First-principles data

CsNa(NO3)2 (space group C2/c, monoclinic) was studied in DFT (r2SCAN), where its splitting of the top two valence bands equals 0.00 eV.

Within DFT (r2SCAN), MgSnN2 (magnesium tin nitride) (space group Pna21, orthorhombic) is found to have a splitting of the top two valence bands of 0.02 eV.